Relaxed structures from a DFT study of S on C's site at the threading edge (a-type) dislocation in SiC (P63mc)

They can include metastable forms and reference structures, such as a clean host or a free molecule. Learned potentials proposed many of the starting structures, and made any amorphous part.

The defect in the dipole's cell (C239SSi240), relaxed in r2SCAN:
480
Lattice="13.9724 -16.1839 0.0157 16.7774 16.1839 -0.0009 0 0 10.0766" pbc="T T T"
Si 9 -8.573 0.008
Si 7.483 -5.979 0.007
Si 10.501 -5.94 0.008
Si 19.753 -5.729 0.014
Si 3.009 -3.276 0.007
Si 8.898 -3.332 0.011
Si 11.842 -3.2 0.01
Si 14.878 -3.151 0.01
Si 24.589 -3.057 0.015
Si 21.319 -2.889 0.022
Si 9.936 -0.521 0.008
Si 12.941 -0.445 0.007
Si 15.97 -0.394 0.009
Si 26.548 -0.407 0.017
Si 23.48 -0.327 0.05
Si 4.056 2.112 0.012
Si 7.646 2.104 0.023
Si 22.604 2.562 0.046
Si 9.006 4.921 0.001
Si 24.201 5.057 0.012
Si 21.196 5.196 0.014
Si 19.653 7.718 0.005
Si 22.73 7.678 0.006
Si 18.173 10.338 0.002
Si 16.816 13.041 0.002
Si 13.756 13.075 0
Si 4.804 -0.776 0.078
Si 7.106 -0.803 0.112
Si 19.776 2.726 0.09
Si 18.902 -0.427 0.19
C 14.858 -13.965 1.9
C 10.435 -11.252 1.891
C 13.502 -11.275 1.899
C 16.635 -11.307 1.908
C 8.997 -8.601 1.886
C 12.038 -8.608 1.894
C 15.116 -8.589 1.901
C 18.235 -8.553 1.907
C 21.331 -8.524 1.91
C 7.481 -6.017 1.878
C 10.498 -5.967 1.889
C 13.523 -5.909 1.897
C 16.608 -5.848 1.899
C 19.758 -5.698 1.912
C 22.89 -5.721 1.908
C 5.954 -3.479 1.85
C 8.898 -3.366 1.886
C 3.023 -3.272 1.888
C 11.839 -3.226 1.898
C 14.863 -3.171 1.901
C 17.981 -3.058 1.903
C 24.629 -3.075 1.907
C 21.368 -2.839 1.903
C 7.283 -0.757 1.939
C 4.673 -0.687 1.927
C 1.844 -0.495 1.875
C 10.014 -0.542 1.886
C 12.933 -0.455 1.89
C 15.901 -0.401 1.889
C 26.581 -0.414 1.901
C 29.614 -0.446 1.897
C 23.554 -0.313 1.901
C 4.115 2.097 1.897
C 7.505 2.062 1.905
C 10.766 2.219 1.894
C 13.862 2.299 1.883
C 25.518 2.31 1.884
C 28.532 2.251 1.893
C 16.824 2.401 1.861
C 19.75 2.52 1.894
C 22.581 2.45 1.893
C 5.822 4.824 1.894
C 8.974 4.896 1.901
C 12.096 4.98 1.891
C 15.15 5.037 1.882
C 24.192 5.015 1.884
C 18.158 5.09 1.875
C 21.184 5.114 1.88
C 22.723 7.636 1.88
C 10.465 7.686 1.893
C 13.561 7.699 1.887
C 16.611 7.709 1.883
C 19.652 7.679 1.881
C 21.199 10.206 1.876
C 18.179 10.321 1.884
C 12.058 10.388 1.888
C 15.141 10.372 1.886
C 16.824 13.026 1.888
C 13.775 13.059 1.889
C 18.807 -0.155 1.955
Si 13.226 -14.861 2.527
Si 11.928 -12.162 2.526
Si 15.026 -12.182 2.524
Si 10.501 -9.495 2.526
Si 13.567 -9.495 2.527
Si 16.674 -9.487 2.527
Si 19.791 -9.496 2.526
Si 8.997 -6.866 2.525
Si 5.946 -6.829 2.524
Si 12.025 -6.841 2.526
Si 15.089 -6.789 2.527
Si 18.215 -6.696 2.528
Si 21.324 -6.652 2.531
Si 4.448 -4.258 2.516
Si 7.45 -4.3 2.517
Si 10.412 -4.215 2.524
Si 13.396 -4.125 2.527
Si 16.488 -4.043 2.529
Si 26.143 -4.008 2.535
Si 22.95 -3.868 2.545
Si 19.717 -3.792 2.541
Si 5.969 -1.779 2.512
Si 8.714 -1.619 2.523
Si 3.192 -1.51 2.534
Si 11.544 -1.439 2.522
Si 14.505 -1.382 2.52
Si 17.551 -1.279 2.537
Si 24.96 -1.304 2.536
Si 28.033 -1.35 2.532
Si 5.725 0.968 2.47
Si 9.277 1.182 2.506
Si 2.382 1.253 2.506
Si 12.421 1.321 2.514
Si 15.445 1.383 2.512
Si 23.965 1.448 2.523
Si 26.947 1.354 2.528
Si 18.349 1.532 2.497
Si 4.216 3.917 2.501
Si 7.42 3.902 2.501
Si 10.586 4.025 2.511
Si 13.672 4.09 2.514
Si 25.658 4.071 2.524
Si 16.686 4.157 2.511
Si 22.654 4.186 2.533
Si 19.686 4.258 2.532
Si 8.925 6.736 2.516
Si 12.029 6.785 2.517
Si 15.096 6.809 2.518
Si 18.128 6.831 2.521
Si 21.182 6.831 2.526
Si 24.232 6.751 2.525
Si 19.665 9.405 2.522
Si 10.472 9.513 2.518
Si 13.586 9.484 2.518
Si 16.64 9.465 2.52
Si 15.263 12.143 2.519
Si 18.27 12.072 2.522
Si 17.077 14.801 2.517
Si 21.815 -0.962 2.61
Si 21.135 1.455 2.613
C 5.953 -1.868 4.329
C 13.269 -14.866 4.427
C 11.946 -12.171 4.421
C 15.042 -12.186 4.424
C 10.507 -9.505 4.417
C 13.574 -9.502 4.422
C 16.679 -9.49 4.429
C 19.792 -9.512 4.435
C 9 -6.877 4.408
C 12.024 -6.853 4.417
C 5.944 -6.836 4.403
C 15.086 -6.794 4.426
C 18.214 -6.705 4.435
C 21.325 -6.672 4.437
C 4.443 -4.285 4.389
C 7.452 -4.33 4.393
C 10.409 -4.242 4.407
C 13.378 -4.138 4.421
C 16.475 -4.046 4.432
C 26.168 -4.015 4.435
C 19.722 -3.805 4.444
C 8.745 -1.697 4.402
C 3.235 -1.532 4.408
C 11.512 -1.466 4.417
C 14.479 -1.401 4.417
C 28.074 -1.36 4.425
C 17.522 -1.299 4.41
C 24.991 -1.306 4.425
C 21.912 -1.222 4.409
C 5.665 1.052 4.417
C 9.252 1.179 4.423
C 2.416 1.257 4.417
C 12.372 1.309 4.419
C 26.982 1.347 4.422
C 15.396 1.369 4.415
C 23.974 1.425 4.411
C 18.301 1.574 4.385
C 21.085 1.65 4.447
C 4.218 3.925 4.412
C 7.41 3.873 4.415
C 10.573 4.011 4.415
C 13.655 4.073 4.414
C 25.667 4.057 4.418
C 16.669 4.151 4.409
C 22.666 4.206 4.406
C 19.651 4.311 4.392
C 8.92 6.717 4.419
C 12.028 6.768 4.417
C 15.092 6.8 4.412
C 18.114 6.84 4.405
C 21.179 6.835 4.403
C 24.237 6.752 4.41
C 19.663 9.397 4.4
C 10.485 9.485 4.422
C 13.595 9.476 4.415
C 16.645 9.463 4.407
C 15.288 12.135 4.411
C 18.288 12.063 4.401
C 17.124 14.786 4.412
C 22.98 -3.944 4.453
Si 18.864 -0.134 4.911
Si 14.884 -13.971 5.047
Si 10.444 -11.265 5.046
Si 13.514 -11.284 5.045
Si 16.64 -11.312 5.041
Si 9 -8.608 5.045
Si 12.04 -8.618 5.045
Si 15.118 -8.595 5.044
Si 18.237 -8.564 5.045
Si 21.33 -8.537 5.047
Si 7.479 -6.033 5.044
Si 10.494 -5.983 5.045
Si 13.514 -5.918 5.045
Si 16.604 -5.85 5.046
Si 22.91 -5.756 5.049
Si 19.76 -5.712 5.041
Si 5.951 -3.524 5.048
Si 8.89 -3.421 5.05
Si 3.048 -3.286 5.036
Si 11.813 -3.243 5.044
Si 14.838 -3.177 5.042
Si 17.977 -3.053 5.045
Si 24.649 -3.076 5.046
Si 21.436 -2.888 5.044
Si 4.788 -0.704 5.003
Si 12.887 -0.471 5.047
Si 15.882 -0.402 5.044
Si 26.61 -0.426 5.044
Si 23.49 -0.345 5.011
Si 7.495 2.02 5.039
Si 4.113 2.111 5.023
Si 10.742 2.211 5.038
Si 28.558 2.238 5.047
Si 13.83 2.281 5.04
Si 25.521 2.284 5.045
Si 16.795 2.387 5.044
Si 22.581 2.452 5.023
Si 19.7 2.587 4.988
Si 5.82 4.812 5.031
Si 8.965 4.872 5.027
Si 12.086 4.965 5.033
Si 15.137 5.026 5.036
Si 24.201 5.013 5.042
Si 18.133 5.109 5.038
Si 21.18 5.114 5.033
Si 22.721 7.632 5.042
Si 10.468 7.666 5.033
Si 13.561 7.691 5.036
Si 16.606 7.713 5.037
Si 19.648 7.678 5.038
Si 21.197 10.195 5.041
Si 18.187 10.318 5.037
Si 12.069 10.382 5.036
Si 15.152 10.37 5.037
Si 16.855 13.019 5.037
Si 13.806 13.055 5.034
Si 7.26 -1.017 5.097
Si 9.951 -0.56 5.065
Si 1.919 -0.505 5.058
Si 29.666 -0.455 5.054
C 18.94 -0.324 6.811
C 14.875 -13.966 6.942
C 13.509 -11.271 6.934
C 16.632 -11.304 6.936
C 10.445 -11.247 6.932
C 9.007 -8.58 6.925
C 12.041 -8.597 6.932
C 15.116 -8.586 6.938
C 18.236 -8.568 6.944
C 21.333 -8.538 6.946
C 7.484 -6.001 6.918
C 10.493 -5.947 6.927
C 13.518 -5.898 6.935
C 16.609 -5.846 6.942
C 19.752 -5.728 6.945
C 5.952 -3.501 6.909
C 8.867 -3.35 6.916
C 3.041 -3.284 6.905
C 11.809 -3.218 6.928
C 14.852 -3.165 6.934
C 17.993 -3.067 6.944
C 24.609 -3.063 6.947
C 5.132 -0.785 6.877
C 6.769 -0.809 6.89
C 2.044 -0.51 6.939
C 9.799 -0.547 6.942
C 12.863 -0.464 6.933
C 29.695 -0.452 6.941
C 15.91 -0.409 6.928
C 26.63 -0.422 6.934
C 23.6 -0.341 6.904
C 4.113 2.116 6.926
C 7.582 2.093 6.936
C 10.789 2.232 6.934
C 28.554 2.247 6.936
C 13.87 2.294 6.93
C 25.531 2.304 6.934
C 16.865 2.359 6.933
C 19.746 2.604 6.87
C 22.647 2.562 6.899
C 5.831 4.803 6.932
C 8.992 4.906 6.923
C 12.106 4.987 6.926
C 15.162 5.031 6.924
C 18.158 5.112 6.919
C 24.214 5.056 6.923
C 21.185 5.172 6.907
C 10.468 7.687 6.93
C 13.566 7.704 6.927
C 16.613 7.723 6.921
C 19.647 7.705 6.914
C 22.726 7.668 6.917
C 21.197 10.219 6.914
C 18.183 10.333 6.917
C 12.057 10.398 6.931
C 15.148 10.383 6.924
C 16.852 13.03 6.92
C 13.788 13.064 6.924
C 22.882 -5.729 6.953
C 21.318 -2.861 6.964
Si 20.235 0.871 7.038
Si 4.578 -2.494 7.547
Si 19.506 -2.065 7.537
Si 17.321 0.589 7.536
Si 22.417 0.859 7.498
Si 21.201 3.479 7.546
Si 16.528 -13.107 7.569
Si 13.366 -13.048 7.567
Si 11.995 -10.369 7.566
Si 15.086 -10.388 7.565
Si 18.231 -10.424 7.567
Si 8.971 -10.313 7.567
Si 7.491 -7.714 7.565
Si 10.523 -7.703 7.566
Si 13.567 -7.69 7.565
Si 16.66 -7.668 7.565
Si 19.777 -7.598 7.566
Si 22.876 -7.577 7.571
Si 5.956 -5.184 7.565
Si 8.961 -5.096 7.568
Si 11.964 -5.004 7.564
Si 15.019 -4.964 7.564
Si 18.13 -4.884 7.56
Si 24.492 -4.861 7.567
Si 21.315 -4.758 7.57
Si 7.339 -2.545 7.57
Si 10.241 -2.328 7.565
Si 13.249 -2.255 7.562
Si 16.32 -2.198 7.559
Si 26.267 -2.192 7.567
Si 23.089 -2.078 7.568
Si 3.76 0.342 7.567
Si 8.083 0.34 7.586
Si 0.572 0.446 7.56
Si 11.226 0.455 7.568
Si 14.29 0.515 7.562
Si 25.2 0.536 7.561
Si 28.23 0.479 7.569
Si 5.84 2.933 7.569
Si 9.121 3.098 7.558
Si 12.273 3.196 7.559
Si 27.086 3.173 7.566
Si 15.314 3.255 7.561
Si 24.148 3.33 7.566
Si 18.251 3.379 7.552
Si 7.387 5.784 7.553
Si 10.517 5.868 7.554
Si 13.611 5.919 7.556
Si 16.638 5.972 7.557
Si 19.659 5.991 7.559
Si 22.722 5.956 7.562
Si 21.19 8.507 7.56
Si 12.02 8.6 7.555
Si 15.097 8.613 7.557
Si 18.142 8.591 7.557
Si 19.728 11.156 7.557
Si 13.637 11.286 7.555
Si 16.705 11.261 7.556
Si 18.427 13.901 7.556
Si 15.388 13.959 7.554
C 8.961 -10.308 9.449
C 7.493 -7.701 9.444
C 5.96 -5.155 9.436
C 4.521 -2.481 9.429
C 7.396 -2.504 9.436
C 3.572 0.371 9.435
C 8.278 0.379 9.443
C 0.476 0.461 9.443
C 11.332 0.479 9.45
C 17.428 0.594 9.435
S 20.453 0.79 9.401
C 22.243 0.864 9.395
C 15.354 3.272 9.442
C 24.115 3.329 9.443
C 18.272 3.399 9.428
C 21.209 3.51 9.428
C 16.646 5.982 9.442
C 19.665 6.002 9.44
C 22.726 5.968 9.44
C 21.195 8.517 9.442
C 15.095 8.62 9.449
C 18.14 8.595 9.445
C 19.715 11.161 9.446
C 16.69 11.27 9.45
C 18.377 13.912 9.447
C 15.341 13.968 9.45
C 16.5 -13.097 9.473
C 13.331 -13.037 9.462
C 11.982 -10.36 9.458
C 15.075 -10.381 9.466
C 18.231 -10.424 9.473
C 10.524 -7.695 9.454
C 13.568 -7.68 9.462
C 16.662 -7.666 9.467
C 19.775 -7.589 9.474
C 22.875 -7.57 9.475
C 8.977 -5.079 9.451
C 11.979 -4.987 9.459
C 15.034 -4.952 9.463
C 18.134 -4.889 9.465
C 24.48 -4.855 9.469
C 21.31 -4.754 9.478
C 10.29 -2.303 9.455
C 13.296 -2.236 9.46
C 16.361 -2.186 9.464
C 26.222 -2.184 9.469
C 19.519 -2.077 9.484
C 23.044 -2.074 9.475
C 14.37 0.535 9.451
C 28.154 0.491 9.46
C 25.092 0.554 9.455
C 5.845 2.892 9.467
C 9.153 3.115 9.465
C 12.311 3.213 9.455
C 27.052 3.187 9.452
C 7.389 5.786 9.461
C 10.528 5.88 9.458
C 13.624 5.93 9.45
C 12.019 8.608 9.454
C 13.62 11.294 9.451
Si 14.827 -13.96 10.087
Si 13.49 -11.264 10.085
Si 16.617 -11.299 10.087
Si 10.429 -11.237 10.085
Si 12.036 -8.59 10.084
Si 15.112 -8.581 10.084
Si 18.235 -8.563 10.085
Si 21.333 -8.529 10.088
Si 13.527 -5.888 10.083
Si 16.613 -5.845 10.082
Si 22.881 -5.72 10.089
Si 5.952 -3.437 10.065
Si 17.998 -3.09 10.085
Si 1.913 -0.498 10.07
Si 29.616 -0.442 10.089
Si 10.841 2.247 10.079
Si 13.919 2.311 10.075
Si 25.492 2.317 10.085
Si 28.508 2.256 10.085
Si 16.907 2.376 10.074
Si 5.831 4.804 10.071
Si 12.123 5.001 10.075
Si 15.176 5.045 10.075
Si 18.168 5.138 10.081
Si 10.472 7.699 10.074
Si 13.568 7.715 10.074
Si 16.615 7.731 10.078
Si 21.201 10.239 10.08
Si 12.048 10.407 10.073
Si 15.136 10.391 10.076

The defect in the dipole's cell (C239SSi240), relaxed in r2SCAN:
480
Lattice="13.9724 -16.1839 0.0157 16.7774 16.1839 -0.0009 0 0 10.0766" pbc="T T T"
Si 19.754 -5.728 0.012
Si 3.009 -3.269 0.006
Si 8.904 -3.328 0.008
Si 11.851 -3.198 0.008
Si 18.029 -3.053 0.01
Si 24.581 -3.061 0.014
Si 21.314 -2.899 0.014
Si 9.944 -0.521 0.006
Si 12.957 -0.445 0.006
Si 16.015 -0.385 0.015
Si 26.514 -0.41 0.019
Si 23.378 -0.345 0.038
Si 4.054 2.114 0.009
Si 7.645 2.103 0.021
Si 24.196 5.043 0.016
Si 18.169 5.11 0.01
Si 16.811 13.047 0
Si 13.749 13.076 -0.002
Si 4.807 -0.772 0.076
Si 7.111 -0.801 0.11
Si 19.139 -0.311 0.104
Si 22.762 2.338 0.116
Si 19.599 2.357 0.093
Si 21.181 5.432 0.116
C 5.957 -3.476 1.849
C 14.854 -13.964 1.898
C 10.433 -11.253 1.889
C 13.5 -11.274 1.896
C 16.633 -11.307 1.906
C 8.996 -8.602 1.884
C 12.038 -8.607 1.892
C 15.118 -8.587 1.899
C 18.236 -8.554 1.905
C 21.332 -8.528 1.908
C 7.483 -6.014 1.876
C 10.501 -5.967 1.887
C 13.527 -5.906 1.895
C 16.614 -5.842 1.898
C 19.761 -5.703 1.911
C 22.892 -5.728 1.906
C 8.904 -3.367 1.884
C 3.024 -3.268 1.887
C 11.845 -3.226 1.896
C 14.874 -3.168 1.898
C 17.999 -3.053 1.904
C 24.628 -3.084 1.906
C 21.373 -2.851 1.9
C 7.291 -0.761 1.936
C 4.676 -0.683 1.925
C 1.842 -0.494 1.874
C 10.022 -0.544 1.885
C 12.947 -0.456 1.89
C 15.93 -0.398 1.894
C 26.571 -0.417 1.902
C 29.608 -0.445 1.897
C 23.544 -0.331 1.896
C 18.858 -0.15 1.909
C 4.111 2.1 1.896
C 7.501 2.06 1.903
C 10.766 2.216 1.892
C 13.864 2.299 1.881
C 25.518 2.305 1.88
C 28.53 2.251 1.891
C 16.829 2.399 1.861
C 22.591 2.434 1.915
C 19.747 2.501 1.888
C 5.82 4.823 1.892
C 8.973 4.892 1.9
C 12.096 4.978 1.89
C 15.152 5.037 1.881
C 24.191 5.013 1.882
C 18.161 5.087 1.875
C 21.181 5.125 1.912
C 22.724 7.641 1.878
C 10.465 7.681 1.891
C 13.562 7.697 1.886
C 16.613 7.709 1.882
C 19.649 7.686 1.879
C 21.2 10.21 1.876
C 18.177 10.326 1.883
C 12.059 10.384 1.887
C 15.141 10.371 1.885
C 16.822 13.028 1.886
C 13.772 13.057 1.888
Si 13.224 -14.861 2.526
Si 11.929 -12.163 2.524
Si 15.025 -12.181 2.522
Si 10.504 -9.494 2.525
Si 13.57 -9.493 2.525
Si 16.675 -9.485 2.525
Si 19.791 -9.497 2.524
Si 9.001 -6.864 2.524
Si 5.949 -6.82 2.524
Si 12.031 -6.839 2.524
Si 15.096 -6.783 2.525
Si 18.218 -6.694 2.526
Si 21.324 -6.656 2.529
Si 4.449 -4.251 2.516
Si 7.454 -4.295 2.516
Si 10.419 -4.214 2.522
Si 13.407 -4.12 2.524
Si 16.503 -4.032 2.526
Si 26.14 -4.013 2.534
Si 22.948 -3.876 2.544
Si 19.724 -3.795 2.539
Si 5.974 -1.774 2.511
Si 8.722 -1.62 2.521
Si 3.193 -1.505 2.533
Si 11.557 -1.439 2.521
Si 14.531 -1.379 2.519
Si 28.025 -1.351 2.531
Si 17.612 -1.264 2.526
Si 24.949 -1.315 2.536
Si 5.718 0.977 2.469
Si 9.279 1.179 2.504
Si 2.379 1.256 2.504
Si 12.425 1.318 2.513
Si 26.948 1.349 2.528
Si 15.452 1.38 2.512
Si 23.977 1.415 2.536
Si 18.352 1.499 2.511
Si 4.214 3.92 2.5
Si 7.418 3.901 2.499
Si 10.586 4.022 2.509
Si 13.672 4.087 2.513
Si 16.684 4.149 2.511
Si 25.661 4.065 2.523
Si 19.673 4.227 2.52
Si 22.666 4.175 2.529
Si 8.925 6.733 2.514
Si 12.029 6.782 2.516
Si 15.094 6.806 2.517
Si 18.125 6.827 2.521
Si 24.235 6.751 2.524
Si 21.18 6.859 2.545
Si 19.662 9.415 2.523
Si 10.471 9.509 2.516
Si 13.584 9.482 2.517
Si 16.639 9.466 2.519
Si 15.26 12.143 2.518
Si 18.269 12.078 2.521
Si 17.073 14.804 2.515
Si 21.808 -0.978 2.614
Si 21.121 1.415 2.588
C 5.957 -1.863 4.327
C 13.266 -14.866 4.425
C 11.945 -12.171 4.42
C 15.04 -12.185 4.423
C 10.507 -9.506 4.415
C 13.575 -9.5 4.421
C 16.679 -9.49 4.427
C 19.792 -9.514 4.433
C 9.001 -6.877 4.407
C 12.027 -6.852 4.416
C 5.945 -6.832 4.403
C 15.09 -6.791 4.425
C 18.217 -6.707 4.433
C 21.326 -6.678 4.436
C 4.444 -4.281 4.388
C 7.454 -4.328 4.391
C 10.414 -4.242 4.405
C 13.385 -4.136 4.419
C 16.486 -4.039 4.43
C 26.168 -4.019 4.434
C 19.73 -3.814 4.443
C 8.75 -1.698 4.4
C 3.235 -1.528 4.407
C 11.521 -1.467 4.415
C 14.496 -1.399 4.415
C 28.068 -1.361 4.426
C 17.576 -1.282 4.415
C 24.981 -1.313 4.428
C 21.904 -1.236 4.411
C 5.659 1.054 4.415
C 9.252 1.176 4.422
C 2.413 1.259 4.415
C 12.372 1.307 4.417
C 26.982 1.343 4.421
C 15.395 1.369 4.414
C 23.989 1.403 4.408
C 18.287 1.558 4.391
C 21.089 1.637 4.389
C 4.215 3.926 4.41
C 7.409 3.872 4.414
C 10.573 4.008 4.414
C 13.655 4.072 4.412
C 25.665 4.053 4.417
C 16.668 4.151 4.408
C 22.667 4.196 4.399
C 19.651 4.28 4.39
C 8.921 6.714 4.417
C 24.235 6.749 4.41
C 12.029 6.766 4.415
C 15.092 6.8 4.41
C 18.118 6.835 4.404
C 21.178 6.85 4.403
C 19.662 9.402 4.4
C 10.487 9.48 4.42
C 13.596 9.474 4.414
C 16.646 9.462 4.406
C 15.287 12.135 4.41
C 18.288 12.067 4.4
C 17.121 14.788 4.411
C 22.983 -3.953 4.451
Si 14.881 -13.97 5.046
Si 10.444 -11.266 5.043
Si 13.514 -11.282 5.043
Si 16.639 -11.31 5.039
Si 9.002 -8.608 5.043
Si 12.043 -8.616 5.043
Si 15.12 -8.591 5.043
Si 18.237 -8.563 5.043
Si 21.331 -8.539 5.045
Si 7.483 -6.029 5.042
Si 10.498 -5.982 5.043
Si 13.52 -5.915 5.043
Si 16.611 -5.844 5.044
Si 22.911 -5.761 5.047
Si 19.763 -5.714 5.04
Si 5.954 -3.519 5.046
Si 8.896 -3.42 5.048
Si 3.048 -3.281 5.034
Si 11.821 -3.242 5.042
Si 14.85 -3.174 5.041
Si 24.644 -3.085 5.046
Si 17.993 -3.044 5.043
Si 21.435 -2.9 5.044
Si 4.791 -0.699 5
Si 12.9 -0.473 5.045
Si 15.91 -0.403 5.038
Si 23.47 -0.363 5.022
Si 26.598 -0.432 5.045
Si 18.93 -0.117 4.969
Si 7.496 2.02 5.038
Si 4.11 2.114 5.021
Si 10.744 2.209 5.037
Si 28.556 2.237 5.045
Si 13.831 2.278 5.038
Si 25.522 2.277 5.045
Si 16.791 2.384 5.045
Si 22.578 2.409 4.975
Si 19.7 2.524 4.98
Si 5.819 4.812 5.029
Si 8.965 4.87 5.026
Si 12.087 4.962 5.032
Si 15.137 5.025 5.034
Si 24.199 5.007 5.038
Si 18.136 5.097 5.032
Si 21.173 5.119 4.981
Si 22.726 7.638 5.042
Si 10.469 7.663 5.032
Si 13.56 7.69 5.035
Si 16.605 7.71 5.036
Si 19.64 7.685 5.038
Si 21.197 10.201 5.04
Si 18.184 10.323 5.035
Si 12.068 10.379 5.035
Si 15.15 10.369 5.036
Si 16.852 13.022 5.035
Si 13.801 13.053 5.033
Si 7.267 -1.014 5.094
Si 9.959 -0.562 5.062
Si 1.916 -0.503 5.056
Si 29.66 -0.455 5.053
C 14.87 -13.966 6.94
C 13.506 -11.27 6.933
C 16.629 -11.304 6.935
C 10.44 -11.249 6.929
C 9.005 -8.584 6.924
C 12.04 -8.598 6.93
C 15.117 -8.584 6.936
C 18.235 -8.57 6.943
C 21.333 -8.542 6.945
C 7.485 -5.999 6.916
C 10.494 -5.949 6.925
C 13.521 -5.898 6.933
C 16.613 -5.845 6.941
C 19.754 -5.733 6.944
C 5.953 -3.498 6.907
C 3.041 -3.28 6.904
C 8.87 -3.35 6.913
C 11.813 -3.219 6.926
C 14.858 -3.164 6.933
C 18.001 -3.068 6.943
C 24.606 -3.068 6.946
C 5.132 -0.783 6.874
C 6.771 -0.807 6.888
C 2.039 -0.508 6.938
C 9.802 -0.548 6.94
C 12.865 -0.465 6.932
C 29.685 -0.451 6.941
C 15.903 -0.411 6.925
C 26.609 -0.422 6.937
C 18.938 -0.312 6.864
C 23.562 -0.345 6.916
C 4.109 2.117 6.925
C 7.582 2.093 6.935
C 10.788 2.231 6.933
C 28.548 2.246 6.934
C 13.865 2.293 6.929
C 25.525 2.297 6.933
C 16.853 2.362 6.929
C 22.655 2.514 6.859
C 19.708 2.555 6.867
C 5.83 4.802 6.931
C 8.991 4.904 6.922
C 12.105 4.986 6.925
C 15.16 5.033 6.923
C 24.204 5.046 6.926
C 18.156 5.113 6.919
C 21.18 5.191 6.867
C 10.469 7.684 6.928
C 13.566 7.704 6.925
C 16.612 7.724 6.92
C 19.646 7.71 6.915
C 22.724 7.67 6.918
C 21.197 10.223 6.913
C 18.182 10.338 6.915
C 12.057 10.395 6.929
C 15.147 10.383 6.923
C 16.849 13.033 6.919
C 13.783 13.064 6.924
C 22.883 -5.736 6.951
C 21.32 -2.873 6.958
Si 21.191 3.452 7.234
Si 4.579 -2.49 7.545
Si 19.513 -2.062 7.546
Si 17.305 0.585 7.547
Si 22.328 0.819 7.531
Si 20.112 0.867 7.529
Si 19.648 5.996 7.545
Si 22.721 5.958 7.549
Si 16.525 -13.106 7.568
Si 13.362 -13.048 7.566
Si 11.993 -10.369 7.563
Si 15.085 -10.386 7.563
Si 18.23 -10.423 7.565
Si 8.968 -10.318 7.565
Si 7.495 -7.71 7.56
Si 10.524 -7.704 7.564
Si 13.569 -7.688 7.563
Si 16.663 -7.664 7.564
Si 19.777 -7.599 7.565
Si 22.876 -7.581 7.57
Si 5.958 -5.179 7.563
Si 8.965 -5.093 7.566
Si 11.969 -5.003 7.562
Si 15.025 -4.961 7.562
Si 18.136 -4.879 7.562
Si 24.489 -4.866 7.567
Si 21.315 -4.763 7.568
Si 7.343 -2.543 7.568
Si 10.246 -2.328 7.563
Si 13.257 -2.255 7.56
Si 16.331 -2.196 7.56
Si 26.256 -2.196 7.566
Si 23.075 -2.092 7.566
Si 3.759 0.344 7.565
Si 8.087 0.34 7.585
Si 0.564 0.447 7.559
Si 11.231 0.454 7.567
Si 14.293 0.512 7.563
Si 25.163 0.526 7.562
Si 28.214 0.477 7.568
Si 5.84 2.933 7.568
Si 9.121 3.097 7.556
Si 12.271 3.194 7.557
Si 27.082 3.169 7.561
Si 15.306 3.255 7.558
Si 24.136 3.31 7.552
Si 18.235 3.378 7.551
Si 7.387 5.783 7.552
Si 10.517 5.866 7.553
Si 13.608 5.918 7.555
Si 16.633 5.972 7.557
Si 21.188 8.515 7.558
Si 12.018 8.598 7.554
Si 15.093 8.613 7.556
Si 18.134 8.597 7.553
Si 19.727 11.162 7.555
Si 13.633 11.286 7.554
Si 16.701 11.265 7.554
Si 18.424 13.904 7.554
Si 15.381 13.96 7.553
C 8.95 -10.315 9.448
C 7.503 -7.689 9.44
C 5.962 -5.151 9.435
C 8.982 -5.075 9.448
C 4.522 -2.478 9.428
C 7.399 -2.503 9.434
C 3.569 0.371 9.434
C 8.282 0.379 9.441
C 11.338 0.479 9.448
C 17.444 0.62 9.438
C 20.408 0.844 9.434
C 22.04 0.815 9.439
C 27.056 3.189 9.447
C 15.337 3.281 9.438
C 24.11 3.311 9.438
C 18.272 3.382 9.428
S 21.192 3.514 9.407
C 13.622 5.932 9.449
C 16.654 5.975 9.443
C 19.645 6.03 9.436
C 22.73 5.988 9.438
C 21.193 8.524 9.442
C 15.094 8.619 9.448
C 18.126 8.611 9.441
C 19.713 11.166 9.445
C 16.685 11.276 9.448
C 18.375 13.915 9.445
C 15.336 13.97 9.448
C 14.44 -15.723 9.458
C 16.497 -13.097 9.471
C 13.329 -13.036 9.46
C 11.979 -10.359 9.456
C 15.073 -10.379 9.465
C 18.229 -10.425 9.472
C 10.523 -7.697 9.452
C 13.569 -7.677 9.46
C 16.665 -7.66 9.466
C 19.775 -7.592 9.473
C 22.876 -7.576 9.474
C 11.983 -4.987 9.457
C 15.04 -4.948 9.461
C 18.144 -4.873 9.466
C 24.479 -4.861 9.468
C 21.313 -4.766 9.477
C 10.296 -2.303 9.452
C 13.305 -2.236 9.458
C 16.379 -2.178 9.463
C 26.213 -2.185 9.468
C 19.565 -2.068 9.48
C 23.034 -2.101 9.471
C 14.383 0.536 9.453
C 28.134 0.491 9.461
C 25.043 0.554 9.459
C 5.843 2.89 9.465
C 9.152 3.113 9.464
C 12.307 3.213 9.454
C 7.388 5.783 9.459
C 10.527 5.877 9.457
C 12.018 8.606 9.452
C 13.618 11.294 9.45
Si 14.824 -13.959 10.085
Si 13.489 -11.262 10.083
Si 16.616 -11.298 10.085
Si 10.428 -11.237 10.083
Si 9.004 -8.574 10.084
Si 12.04 -8.588 10.082
Si 15.115 -8.576 10.082
Si 18.236 -8.562 10.084
Si 21.332 -8.531 10.087
Si 7.49 -5.968 10.082
Si 10.506 -5.938 10.082
Si 13.534 -5.883 10.081
Si 16.624 -5.833 10.081
Si 22.879 -5.726 10.087
Si 5.954 -3.432 10.064
Si 14.895 -3.142 10.084
Si 1.909 -0.495 10.068
Si 29.603 -0.44 10.088
Si 10.84 2.245 10.078
Si 13.914 2.308 10.074
Si 25.512 2.309 10.079
Si 28.508 2.254 10.083
Si 16.876 2.375 10.064
Si 5.83 4.804 10.069
Si 9.005 4.919 10.076
Si 12.122 4.999 10.074
Si 15.172 5.047 10.074
Si 10.471 7.695 10.072
Si 13.565 7.714 10.073
Si 16.61 7.727 10.077
Si 22.747 7.712 10.08
Si 19.631 7.755 10.08
Si 21.201 10.251 10.08
Si 12.045 10.405 10.072
Si 15.133 10.392 10.074
Si 18.166 10.351 10.078
